Computed values

Q: What does r²SCAN give for YPtAg (Cmcm)?
A: The enthalpy of formation is -0.89 eV/atom.

Q: What does r²SCAN give for YInSe2 (R3m)?
A: The cell volume per atom is 28.8 Å^3/atom.

Q: What does PET-OMat-S (machine-learned potential) give for Ni₄N (Pm3̄m, cubic) (-1.6% (001) biaxial strain)?
A: The energy relative to the unstrained structure is 6.295 meV/atom and the average in-plane normal stress (+ tensile, − compressive) is -6.289 GPa.

Q: What does SevenNet-l3i5 (machine-learned potential) give for Mn₂CoGa (F4̄3m, cubic)?
A: The softest optical mode frequency at q = 0 (negative if unstable) is 18.59 cm^-1.

Task: estimate the LDA result for ordered Sc₀.₅Al₀.₅N (P4/mmm, tetragonal).
Answer: cell volume per atom 9.7 Å^3/atom

Q: What does PBEsol give for Ta₃NiPt (Fmm2, orthorhombic) (remark: doubtful: it relaxed to a cell whose proportions differ from the given one's by over 8%)?
A: The DOS within ~0.4 eV of EF is 0.784 states/eV per atom, the highest phonon frequency at q = 0 for the cell used in the calculation is 203.5 cm^-1 and the formation energy referenced to the I4/mmm phases of Ta₃Ni₂ and Ta₃Pt₂ is -13.44 meV/atom.

Task: estimate the optB88-vdW result for Sn3SeS5 (R3).
Answer: bulk modulus K 35 GPa

Task: estimate the LDA result for CsK₂TlCl₄ (P2/m, monoclinic).
Answer: CBM effective mass 0.63 m0

Q: What does HSE06 give for RhGe₂ (I4/mcm, tetragonal)?
A: The enthalpy of formation is -0.41 eV/atom.

Q: What does PBEsol+DMFT give for Cr6S (P-31m)?
A: The calculated Eg is 0.00 eV.

Q: What does r²SCAN give for NbWO₅ (Amm2, orthorhombic) (using the RuWO₅ cell parameters)?
A: The mean nearest-neighbour distance is 1.895 angstrom and the ⟨dNN⟩ (Nb site, 6-fold coordination) is 1.985 angstrom.

Task: estimate the PBEsol result for ordered MoSn₁.₅Ge₀.₅ (Fmm2, orthorhombic) (using the Mo₂Sn₃Pb cell parameters) (remark: without LO-TO splitting).
Answer: highest phonon wavenumber at q = 0 (without LO–TO splitting) 209 cm^-1